When the reaction Ru(PhEt)(chd)* → Ru(cyclo[CH2CHCHCHCHCH])(PhEt)* + H* on Ru(10-15) precovered with 5.9 NH per nm² (1.69 nm² cell, PhEt: ethylbenzene, chd: 1,3-cyclohexadiene) is calculated with optB88-vdW//rev-vdW-DF2 (remark: the same calculation in rev-vdW-DF2 missed its lab check on clean surfaces' barriers; the barrier may be far too high, as the path may not begin at the reactant's lowest pose; the layer rearranges into a higher form than its reference, and a lower one may exist; the search may have missed a lower arrangement of the layer; the barrier may be too low, as DFT didn't follow the whole path; the clean surface was searched harder than the layer), the transition-state energy relative to that on the clean surface, both referenced to the gas phase is 2.94 eV.
When the reaction HCOOH* → HCO* + OH* on Rh(211) precovered with 1.7 (Cp) per nm² (1.78 nm² cell) is calculated with optB88-vdW//rev-vdW-DF2 (remark: the same calculation in rev-vdW-DF2 missed its lab check on clean surfaces' barriers; the search may have missed a lower arrangement of the layer; the clean surface's cell may differ in width), the transition-state energy relative to that on the clean surface, both referenced to the gas phase is -0.03 eV.
We ran r²SCAN+rVV10//rev-vdW-DF2 on the reaction MoO2Cl2* + Al* → MoO2Cl* + AlCl* on Mo(321) precovered with 5.4 Al per nm² (1.11 nm² cell) (remark: the same calculation in rev-vdW-DF2 missed its lab check on clean surfaces' barriers) and found that its transition-state energy relative to that on the clean surface, both referenced to the gas phase is 1.74 eV.